First-principles data

Q: What does r2SCAN+rVV10 with HSE06 band edges give for the WSTe/MoSeS vdW heterojunction (remark: unreliable, as it has next to no gap)?
A: The conduction band offset ΔEc (positive if lower in MoSeS) is 1.14 eV.